First-principles data

Within DFT (r2SCAN), Mo substituting for W (next to 6 Si, 2 Ti and 4 W) in W2Ti3V3Si8 (Pmm2) (1 in 4) is found to have an a-axis length of 2.982 Å, a unit-cell edge length b of 7.927 Å, a c-axis length of 9.506 Å, a mean distance between the dopant and its 12 nearest neighbours of 2.731 Å and a change in average atomic volume of -0.025 %. Ru2CoAgAl4 (#166) was studied in DFT (r2SCAN), where its a-axis length equals 4.216 Å and its c-axis length equals 20.71 Å. Within hybrid DFT (HSE06), Sr at the Ba position in BaCoSO (#11) (1 in 8) is found to have an a-axis length of 3.978 Å, a unit-cell edge length b of 6.070 Å, a c-axis length of 6.677 Å, a mean distance between the dopant and its 4 nearest neighbours of 2.789 Å and a change in average atomic volume of -1.248 %. Within DFT (r2SCAN), Al at the Ni position in Mn5Ni (#189) (16.7% Al) is found to have an a-axis length of 4.274 Å, a c-axis length of 3.963 Å, a mean distance between the dopant and its 12 nearest neighbours of 2.520 Å and a change in average atomic volume of 0.991 %. Within DFT (r2SCAN), Ta at the Zr position in SnZrS3 (#62) (1 in 8) is found to have an a-axis length of 9.452 Å, a unit-cell edge length b of 3.708 Å, a c-axis length of 14.06 Å, a mean distance between the dopant and its 6 nearest neighbours of 2.484 Å and a change in average atomic volume of -1.336 %. Co at the Ni position (site 1 of 4) in ScMn3Ni8 (#156) (1 in 24) was studied in DFT (r2SCAN), where its a-axis length equals 4.727 Å, its c-axis length equals 7.674 Å, its mean distance between the dopant and its 6 nearest neighbours equals 2.331 Å and its change in average atomic volume equals 0.038 %. RuIr (#141) was studied in DFT (r2SCAN), where its a-axis length equals 3.819 Å, its c-axis length equals 7.637 Å, its calculated density equals 17.49 g/cm3, its mean nearest-neighbour (NN) spacing equals 2.700 Å and its min. internuclear distance equals 2.700 Å. Within DFT (r2SCAN), Br at the S position (next to 3 Hg and 1 Mg) in MgHg2S3 (#36) (1 in 18) is found to have an a-axis length of 12.44 Å, a unit-cell edge length b of 7.199 Å, a c-axis length of 6.818 Å, a mean distance between the dopant and its 4 nearest neighbours of 2.942 Å and a change in average atomic volume of 2.451 %. Within DFT (r2SCAN), Hf at the Ta position (site 4 of 4) in Ta4Cr2C3 (#156) (1 in 16) is found to have an a-axis length of 3.047 Å, a c-axis length of 14.05 Å, a mean distance between the dopant and its 3 nearest neighbours of 2.227 Å and a change in average atomic volume of 0.599 %. Ga7P6Sb (#160) was studied in DFT (r2SCAN), where its a-axis length equals 3.921 Å and its c-axis length equals 67.40 Å. Within DFT (r2SCAN), Be2Zn4SeTe5 (#8) is found to have an a-axis length of 15.50 Å, a unit-cell edge length b of 4.150 Å and a c-axis length of 9.932 Å. Na substituting for Ge (6-fold site) in gamma-Ge3N4 (Fd-3m) (1 in 12) was studied in DFT (r2SCAN), where its a-axis length equals 8.278 Å, its mean distance between the dopant and its 6 nearest neighbours equals 2.205 Å and its change in average atomic volume equals 2.279 %. Within DFT (r2SCAN), Ta at the Nb position (8-fold site) in Ti2Nb5Mo (#139) (4% Ta) is found to have an a-axis length of 4.604 Å, a c-axis length of 13.17 Å, a mean distance between the dopant and its 8 nearest neighbours of 2.805 Å and a change in average atomic volume of 0.084 %. Bi at the S position in germanium(IV) sulfide (#137) (1 in 16) was studied in r2SCAN+D3(BJ), where its a-axis length equals 3.512 Å, its c-axis length equals 11.21 Å, its mean distance between the dopant and its 2 nearest neighbours equals 2.682 Å and its change in average atomic volume equals 3.863 %. Within DFT-PBEsol, W at the Nb position in niobium digermanide (#153) (1 in 9) is found to have an a-axis length of 4.927 Å, a c-axis length of 6.743 Å, a mean distance between the dopant and its 10 nearest neighbours of 2.760 Å and a change in average atomic volume of -0.725 %. As measured, CuNb2O6 (phase not stated) has a density of 5.6 g/cm³. copper niobate (#2) was studied in hybrid DFT (HSE06) (remark: not the ground state), where its a-axis length equals 3.844 Å, its unit-cell edge length b equals 5.149 Å, its c-axis length equals 6.495 Å, its calculated density equals 5.105 g/cm3, its mean nearest-neighbour (NN) spacing equals 1.857 Å and its min. internuclear distance equals 1.778 Å. Co2NiB (I-4) was studied in DFT (r2SCAN), where its a-axis length equals 8.404 Å, its c-axis length equals 4.140 Å, its calculated density equals 8.512 g/cm3, its mean nearest-neighbour (NN) spacing equals 2.095 Å and its min. internuclear distance equals 2.069 Å. Bi substituting for Se (site 2 of 4) in TaMo4S6Se4 (Cm) (1 in 8) was studied in r2SCAN+D3(BJ), where its a-axis length equals 12.75 Å, its unit-cell edge length b equals 3.277 Å, its c-axis length equals 14.73 Å, its mean distance between the dopant and its 3 nearest neighbours equals 2.870 Å and its change in average atomic volume equals 1.794 %. Within DFT (r2SCAN), Sc at the Ca position in CaLaCuSSe2 (#63) (1 in 6) is found to have an a-axis length of 4.001 Å, a unit-cell edge length b of 12.88 Å, a c-axis length of 11.00 Å, a mean distance between the dopant and its 6 nearest neighbours of 2.870 Å and a change in average atomic volume of -1.664 %. TaV2Mn3 (#123) was studied in DFT (r2SCAN), where its a-axis length equals 2.924 Å and its c-axis length equals 8.774 Å. Within DFT (r2SCAN), Ag at the Cu position in Ca4Cu (#2) (1 in 6) is found to have an a-axis length of 6.462 Å, a unit-cell edge length b of 7.415 Å, a c-axis length of 8.582 Å, a ⟨dNN⟩ at the dopant site of 2.684 Å and a change in average atomic volume of 0.828 %. Within DFT (r2SCAN), TiVSi4 (#12) is found to have an a-axis length of 13.20 Å, a unit-cell edge length b of 3.460 Å, a c-axis length of 7.086 Å, a calculated density of 4.332 g/cm3, a mean nearest-neighbour (NN) spacing of 2.457 Å and a conventional unit cell angle β of 90.01 deg. Within DFT (r2SCAN), AuSn2Sb (#166) is found to have an a-axis length of 4.219 Å and a c-axis length of 20.06 Å. Within DFT (r2SCAN), LaGa3 (#194) is found to have an a-axis length of 6.676 Å and a c-axis length of 4.480 Å.